formula; space group; theory; remark; top optical phonon [cm-1]
CaZnSbF; P4/nmm, No. 129; r²SCAN; without LO-TO splitting; 270